* Li2CN2 (I4/mmm): Boltzmann equation in r²SCAN coherence fraction κC/(κP + κC) at 300 K from r2SCAN BTE calculations 2.00 %, lattice thermal conductivity anisotropy ratio κ_max/κ_min at 300 K (BTE, r2SCAN) 1.14, 300 K lattice thermal conductivity (LTC) in the lowest-κ direction from r2SCAN Boltzmann transport calculations 14.07 W/(m K), average phonon broadening relative to mode frequency at 300 K from the BTE with the r2SCAN functional 1.70 %, orientationally averaged κ_lat at 300 K from r2SCAN 15.36 W/(m K)